DFT results

crystal; symmetry; case; functional; result; measured
WMoTe4; Cm; -; r2SCAN+rVV10; "calculated largest gap near EF 0.912 eV; calculated electronic gap between occupied and empty levels 0.912 eV"; -
NbSi2C3; P3m1; (11-20) surface, 4.7 Å film; PBEsol; "nearest-neighbor distance averaged over all atoms 1.860 angstrom; distance between the top and bottom atomic planes of the slab 3.291 angstrom; minimum atomic pair distance r_min 1.802 angstrom"; -
InAlPSb (11-20) surface; R3m, No. 160; 8.4 Å thick layer; MACE-MPA-0 (machine-learned potential); E_surf 0.27 J m⁻²; -
monoclinic HfO2; -; O_i^{0} center, supercell of 24 atoms; HSE06@PBE; "calculated largest gap near EF 5.635 eV; calculated electronic gap between occupied and empty levels 5.635 eV"; undoped HfO2 (monoclinic, P21/c): band gap = 5.8 eV
SnGeSeTe (010) surface; Cm, No. 8; 10.4 Å thick layer; PBEsol; "nearest-neighbor distance averaged over all atoms 2.688 angstrom; distance between the top and bottom atomic planes of the slab 8.632 angstrom; minimum atomic pair distance r_min 2.616 angstrom"; -
TaNb3Sb4; Pmm2, No. 25; -; HSE06; calculated electronic gap between occupied and empty levels 0.000 eV; -
Pt2S2SeTe; P3m1, No. 156; ultrathin sheet, 3-layer-thick film; PBE+D3(BJ); density of states within about 0.2 eV of the Fermi energy 0.201 states/eV per atom; -
HfZrGe2O8; I-4, No. 82; Vac_Ge^{0} center (site 1 of 2), pure-element reservoirs, 24-atom supercell; PBEsol; formation energy 11.25 eV; -
HfSiO4 (110) surface; F-43m, No. 216; 5.8 Å thick layer; PBEsol; calculated energy gap 0.95 eV; bulk HfSiO4 (amorphous): band gap = 6.0 eV
W2Mo2S5Se3; P3m1; -; r2SCAN+D3(BJ); "unit-cell edge length a 3.218 angstrom; lattice parameter c 25.25 angstrom"; -
β-SiC; -; -; r2SCAN; "calculated largest gap near EF 1.726 eV; calculated electronic gap between occupied and empty levels 1.726 eV"; band gap = 2.2 eV (3C, 298 K)
Ta4Co2N; Fd-3m, No. 227; Mn_Co center, substitution level 1/8; PBE; substitutional energy 0.30 eV; -